Simulation summary

- rhombohedral LiCdSeCl (R3m, rhombohedral): PET-OMAD-S (machine-learned potential) elastic constant C44 5.28 GPa, Poisson's ratio (Hill average) 0.379, longitudinal speed of sound in a polycrystal 3.242 km/s, transverse speed of sound in a polycrystal 1.429 km/s, elastic Debye temperature 163.4 K
- tetragonal InGaB₂N₄ (I-42m, tetragonal): PBEsol on HSE06 bands + spin-orbit coupling electron mobility at 300 K (mean over directions) 576.2 cm²/(V s), electron mobility at 300 K (in the basal plane) 566.0 cm²/(V s), electron mobility at 300 K (along c) 596.5 cm²/(V s), electron mobility at 300 K (along the stress) 596.5 cm²/(V s), electron mobility at 300 K (across the stress, on average) 566.0 cm²/(V s), hole mobility at 300 K (mean over directions) 89.46 cm²/(V s)
- rhombohedral GaAlO₂ (R-3m, rhombohedral), +2.4% axial strain in the [1-100] direction: PET-MAD-S 1.6 (machine-learned potential) energy relative to the unstrained cell 6.006 meV/atom, uniaxial stress, positive in tension 7.573 GPa
- Cs3Ag2Cl2Br3 (I4/mmm): DFT (r2SCAN) formation energy -1.55 eV/atom
- HfTaSi (P4/nmm): PET-OMat-S (machine-learned potential) shear modulus (Hill average) 61.77 GPa, Young's modulus (Hill average) 164.0 GPa, elastic constant C11 197.8 GPa, elastic constant C12 176.9 GPa, elastic constant C13 90.52 GPa, elastic constant C33 317.2 GPa
- monoclinic Pb₄Sn₂S₂TeSe₃ (C2, monoclinic): PET-OMat-S (machine-learned potential) formation energy -0.48 eV/atom
- hexagonal Pt (P6₃/mmc, hexagonal): LDA (VWN) density of states within about 0.2 eV of the Fermi level 1.749 states/eV per atom, mean Fermi velocity 3.381 10⁵ m/s
- Hf3NbCN3 (I4mm): PET-OMat-S (machine-learned potential) (remark: without LO-TO splitting) highest zone-center phonon 629 cm-1
- ZrRhPdAg (Pmmm): hybrid DFT (HSE06) formation energy -0.69 eV/atom
- orthorhombic Cd₂Al₂O₅ (Ima2, orthorhombic): SevenNet-l3i5 (machine-learned potential) volume 11.5 Å³/atom
- orthorhombic Pb₄Se₃Te (Cmmm, orthorhombic): hybrid DFT (HSE06) formation energy -0.56 eV/atom
- monoclinic K₃RbAu₂P₂ (Pm, monoclinic): DFT (r2SCAN) volume 28.9 Å³/atom
- LiHfRhGe (F-43m): WC lowest optical phonon at the zone centre (negative if imaginary) 169.1 cm⁻¹
- trigonal TiSnTe₄ (P3m1, trigonal), under biaxial strain of -0.75% in the (0001) plane: rVV10 volume 31.0 Å³/atom
- trigonal ZnNbF₆ (P312, trigonal), under biaxial strain of +2.4% in the (0001) plane: DFT-PBEsol volume 13.3 Å³/atom
- tetragonal Ti₂FeIr₂PdAl₂ (P-4m2, tetragonal), (001) in-plane biaxial strain of +2%, no out-of-plane cell relaxation: DFT-PBEsol magnetic moment 0.07 μB/atom